Calculated properties

Compound & System & Method & Remark & a$_{iso}$(⁹¹Zr) [MHz] \\
\hline
m-ZrO$_2$ & (C$_{\mathrm{O}}$–Mg$_{\mathrm{Zr}}$) defect complex, charge +1, spin 1/2, on the O site with 3 Zr at a mean 2.09 Å, about C1 symmetry, nucleus: Zr with 7 O at 2.05 to 2.30 Å, 3.0 Å from the atom with the most spin & DD-PBE0 on HSE06 geometries & this charge is never the stable one; the isotropic part is numerically unsure by about 3 MHz; the isotropic part lacks core polarization & -25.1 \\